DFT results

r²SCAN+rVV10 gives Pb₂SnS₂Se [I4mm] (+1.5% uniaxial strain along [100]) an E(ε) − E(0) of 1.076 meV per atom and a σ_uniaxial (tensile > 0) of 0.879 GPa.